Computed values

DFT-r2SCAN predicts that an O atom (bonded to 2 In and 1 Ga; 3.11 Å from the defect) at an O vacancy holding one H (charge -1; as H on metal; the missing O was bonded to 2 In and 1 Ga; nearest metals Ga at 1.7 Å, In at 2.3 Å, In at 2.4 Å, Ga at 3.1 Å and In at 3.2 Å) in amorphous In-Ga oxide (In:Ga = 1:1) (remark: such values missed their lab check; a learned potential made the glass; metals trap two of the electrons, and in HSE06 such forms are almost never as stable as charge +1) has a ¹⁷O quadrupole coupling C_Q (eQV_zz/h) of 5.16 MHz and a quadrupolar asymmetry parameter ηQ of 0.39. DD-RSH-CAM gives the point defect K_i in HfO2 (hafnium dioxide) (space group #29) (remark: the guest may have taken a host atom's site; this charge state isn't settled) a dNN(K–O) at q = -3 of 2.30 angstrom. r2SCAN+rVV10 predicts that the reaction SiCl2(g) → SiCl2* (addition to dangling bonds; the Si atom bridges the two sites) at the two atoms of one dimer (bare Si and bare Si) on Si(001)-(2×1):Cl surface, apart from the reacting sites (2.36 nm² simulation cell) has a length after reaction of the shorter of the two Si-Si bonds formed of 2.33 angstrom and a final-state Si–Si bond length for the longer of the two newly formed bonds of 2.33 angstrom. r2SCAN+rVV10 gives the reaction HBr(g) → HBr(surface, split or whole) on initially bare AlN(10-10), after adsorbing 2.2 HBr per nm² (0.93 nm² cell) (remark: not checked against measurements) a mean differential reaction energy over the range from zero to this coverage of -3.72 eV and a mean ΔE_rxn from 1.1 nm⁻² up to this coverage of -3.93 eV. HSE06 (partly with r2SCAN force constants) + T-matrix and Boltzmann transport gives Au on C's site in 4H-SiC (space group P63mc) (4H polytype, hexagonal (h) C site, charge +1, no free-carrier scattering, 1e20 defects/cm³, averaged over directions) (remark: the same calculation in r2SCAN missed its lab check on dopants that give free carriers; the defect's scattering is probably a little low; from a small supercell, whose images affect the defect strongly) a lattice thermal conductivity reduction at 300 K of 82 % and an additional thermal resistivity at 300 K of 9.7 m K/kW. r2SCAN ΔSCF on r2SCAN+rVV10 geometries gives a surface In atom (bonded to 3 O, and to C of the adsorbate; 0.6 Å below the adsorbate-free surface's top heavy atom) beside reacted InEt3 (split into C4H10In (on O) and C2H5 (on In)) on bare amorphous InGaZnO4 (coverage 0.86 per nm²) (remark: its lab check passed, but had no case like this; one small patch, and a learned potential made the glass; other products may be lower) a ΔBE(In 3d5/2) vs. the substrate peak of -0.02 eV, an initial-state component of the In 3d5/2 binding energy shift with respect to the substrate line of -0.02 eV and a ΔBE_final(In 3d5/2) vs. substrate peak of 0.00 eV. optB88-vdW//r2SCAN+rVV10 predicts that the reaction [C4H11O3P]* + Ru(PhEt)(Et-chd) → [C4H11O3P]Ru(PhEt)* + Et-chd (Ru(PhEt)(Et-chd) = (1-ethyl-1,4-cyclohexadiene)(ethylbenzene)ruthenium) at a full inhibitor layer of butylphosphonic acid (bound by BuPO3H2 → PC4H10O3* + ½ H2; 5.7 per nm²), less one molecule per cell, on Ru (0001), bare (1.57 nm² periodic slab model) (remark: not checked against measurements; from a constrained structure, not a true saddle; the reference layer relaxed to a lower form) has a transition-state energy referenced to the reactants at infinite separation of 3.69 eV and an activation barrier from the adsorbed state of 4.70 eV. transition-state theory on r2SCAN+rVV10 predicts that the reaction [C5H7O2]* + Mo(NMe2)4 → NMe2* + [C5H7O2]Mo(NMe2)3 (Mo(NMe2)4 = tetrakis(dimethylamido)molybdenum) at a full inhibitor layer of acetylacetone (enol) (bound by Hacac + NH2* → C5H7O2* + NH3; 3.4 per nm²), less one molecule per cell, on amorphous Si3N4 with 4.3 NH2 and 4.3 NH per 100 Å² of surface (A = 1.16 nm², P = 10 Pa) (remark: not checked against measurements; from a constrained structure, not a true saddle; its edge-sharing tetrahedra may be unusually reactive; one patch of a glass that a learned potential made; the final products' energy is unknown; the slab has a lower form; with estimated vibrations) has a base-10 logarithm of the per-site net rate in s⁻¹ at 150 °C, assuming no competing reactions of -39.9, a base-10 logarithm of the per-site net rate in s⁻¹ at 250 °C, assuming no competing reactions of -32.8 and a base-10 logarithm of the per-site net rate in s⁻¹ at 350 °C, assuming no competing reactions of -28.0. detailed balance with unit sticking on optB88-vdW//rev-vdW-DF2 predicts that CH3CN adsorbed on Al/Ni-terminated NiAl(110) (remark: the same calculation in rev-vdW-DF2 missed its lab check on binding energies) has a log10 of the rate constant for desorption in s⁻¹ at 200 °C of 5.9, a log10 of the rate constant for desorption in s⁻¹ at 300 °C of 7.8 and a log10 of the rate constant for desorption in s⁻¹ at 400 °C of 9.1. rev-vdW-DF2 predicts that PH2* → PH* + H* on Mo(110) (remark: not checked against measurements) has a ΔE of reaction with adsorbates at infinite separation of -1.03 eV. LDA on r2SCAN geometries gives the γ-line for a rigid shift of 1/2[1-11] on the (110) plane of W (wolfram) (space group #229) (εzz = +3% (z ∥ plane normal), enthalpy at the corresponding fixed σzz) (remark: not checked against measurements) an unstable stacking fault energy γ_usf with relaxation only normal to the slip plane of 1535 mJ/m². ωB97M-V//ωB97X-D3(BJ) predicts that the gas-phase reaction GaBr3⁻ → GaBr2 + Br⁻ (remark: not checked against measurements) has a D(0 K) of 2.20 eV. HSE06 + Boltzmann transport with a constant mean free path predicts that Mo3Ni2N (space group P4132) (r2SCAN structure) (remark: the same calculation in r2SCAN missed its lab check; may not be converged) has an ordinary Hall effect (OHE) coefficient at 295 K (weak field, negative for electrons) of 4.25 ×10⁻¹⁰ m³/C. r2SCAN+rVV10 predicts that ZrO2 in the monoclinic P21/c phase with cation-site fractions of 12.5% Al and 6.25% Si and a compensating O-site vacancy fraction of 3.12% (no applied stress, one SQS realization with cell contents Zr26Al4Si2O62) has an effective number of nearest neighbors of Al of 5.0, a mean bond length around Al of 1.884 angstrom, an effective number of nearest neighbors of Zr of 6.3, a mean bond length around Zr of 2.119 angstrom, an effective number of nearest neighbors of Si of 4.6 and a mean bond length around Si of 1.738 angstrom. TASK on r2SCAN geometries predicts that the (111) extrinsic stacking fault in BAs (boron monoarsenide) (space group #216) (with a periodicity of 53 Å) (remark: not checked against measurements; a shift away from the gap comes only from the repetition) has a calculated bandgap narrowing of 0.004 eV, a valence band edge shift with respect to the perfect crystal of 0.038 eV and a conduction-band-edge shift with respect to the defect-free crystal, ΔE_CBM of 0.034 eV. LC-ωPBE-D3(BJ)/SMD//B3LYP-D4 with no outer waters and a literature proton hydration energy gives the acid dissociation [ZrCl2(OH)2(H2O)2] ⇌ [ZrCl2(OH)3(H2O)]⁻ + H⁺ in water (remark: the same calculation in ωB97M-V/SMD missed its lab check; the method's mean absolute error on like measurements is 4.1 log units) a pKa (25 °C) of 6.1. ωB97X-D3(BJ) predicts that the gas-phase protolysis Ga(CH3)3 + HCOOH → Ga(HCOO)(CH3)2 + CH4 has a ΔS of reaction at 1 bar and 298 K of -41.2 J/(mol K) and a ΔZPE of reaction of 1.0 kJ mol⁻¹. DFT-r2SCAN gives polar orthorhombic ZrO2 (space group 29) with cation-site Y at 12.5% and compensating O vacancies on 3.12% of the O sublattice ((001) layer strained biaxially by +2%, random alloy modelled by a single Zr28Y4O62 SQS, no domain walls, long axis as 1 and polarization direction as 3, fluorite taken as the nonpolar reference) (remark: not checked against measurements; a more distorted form of the stress-free polar phase is lower) an e33 of -1.63 C m⁻², an e31 of -2.31 C m⁻², an e32 of -1.65 C m⁻², an e15 of -0.35 C m⁻² and an e24 of 0.54 C m⁻². r2SCAN ΔSCF on r2SCAN+rVV10 geometries gives a surface O atom (bonded to 2 Al; 2.3 Å below the adsorbate-free surface's top heavy atom) beside reacted InMe3 (split into C2H6In (on F) and CH3 (on Al)) on amorphous Al2O3 with 7.2 F per nm² (coverage 0.90 per nm²) (remark: its lab check passed, but had no case like this; one small patch, and a learned potential made the glass; the surface is metastable, as it has a lower form; other products may be lower) a binding energy Eb of the oxygen 1s level with respect to the vacuum level of the surface without adsorbates (calibrated to one measured line) of 536.06 eV, a ΔBE(O 1s) vs. the substrate peak of -1.66 eV, an initial-state component of the O 1s binding energy shift with respect to the substrate line of -1.71 eV and a ΔBE_final(O 1s) vs. substrate peak of 0.05 eV. DFT-HSE06 predicts that tetragonal (P42/nmc) ZrO2 with V on 12.5% of the cation sites and compensating vacancies on 3.12% of the cation sites (stress-free, one quasi-random Zr27V4O64 cell) (remark: not checked against measurements; the tetragonal cell is distorted, and is tetragonal only on average) has a smallest of the three pseudocubic lattice parameters of 5.063 angstrom, a second-longest pseudocubic lattice parameter of 5.068 angstrom and a longest pseudocubic axis of 5.269 angstrom. r2SCAN+rVV10 predicts that monoclinic (P21/c) ZrO2 with Ga on 12.5% of the cation sites and Nb on 12.5% of the cation sites (stress-free, one quasi-random Zr24Ga4Nb4O64 cell) has a Born effective charge Z* of Ga (average) of 3.65 e, a Born effective charge Z* of Zr (average) of 5.33 e, a Born effective charge Z* of Nb (average) of 6.20 e and a Born effective charge Z* of O (average) of -2.61 e. rev-vdW-DF2//r2SCAN+rVV10 predicts that an inhibitor layer of butylsilane (bound by SiH3(nBu) → SiC4H11* + ½ H2) on clean (100) surface of TiN (1.78 nm² periodic slab model) (remark: r2SCAN+rVV10 missed its lab check on layers' densities and losses; its electronic state is in doubt) has an incremental reaction energy per molecule from 2.2 to 3.4 molecules per nm² of -0.15 eV, an incremental reaction energy per molecule from 3.4 to 3.9 molecules per nm² of -0.24 eV, an incremental reaction energy per molecule from 3.9 to 4.5 molecules per nm² of -0.13 eV and an incremental reaction energy per molecule from 4.5 to 5 molecules per nm² of -0.43 eV. r2SCAN+rVV10 gives the etch step (*O)2SiF2 + CHF3(g) → (*O)SiF3 + *OCHF2 (CHF3 breaking the Si-O back bond) on α-quartz SiO2(0001) with 9.7 geminal silanols per nm² (1.44 nm² cell) (remark: charges from the smooth valence density) a Bader charge QB (reacting O, TS) of -1.51 e, a Bader charge QB (reacting Si, TS) of 3.29 e, a Bader charge QB (reacting C, TS) of 1.63 e and a Bader charge QB (reacting F, TS) of -0.85 e. binary-encounter-Bethe (BEB) theory on Hartree-Fock orbitals with an ωB97M-V threshold predicts that gaseous TiCpCl3 (name: trichloro(cyclopentadienyl)titanium) (remark: not checked against measurements; Hartree-Fock's electronic state may differ from DFT's) has a rate coefficient for ionization by electron impact (Maxwell–Boltzmann distribution, k_BT_e = 2 eV) of 4.5e-16 m³/s, a rate coefficient for ionization by electron impact (Maxwell–Boltzmann distribution, k_BT_e = 3 eV) of 4e-15 m³/s, a rate coefficient for ionization by electron impact (Maxwell–Boltzmann distribution, k_BT_e = 5 eV) of 2.7e-14 m³/s and a rate coefficient for ionization by electron impact (Maxwell–Boltzmann distribution, k_BT_e = 10 eV) of 1.5e-13 m³/s.